{"formula": "Si3C", "sg": "No. 115", "case": "arsenic at the silicon position (next to 2 C), (001)-oriented, in-plane biaxial strain of +1.2%, 1 of 24 sites doped", "xc": "PBEsol", "unit-cell parameter a [Å]": 3.454, "lattice parameter c [Å]": 4.966, "avg. dopant–NN distance (2 neighbors) [Å]": 2.108, "ΔV/V (per-atom volumes) [%]": 0.098}
{"formula": "Ti2PbC MAX phase", "xc": "LDA", "DOS near EF (about ±0.4 eV) [states/eV per atom]": 0.534}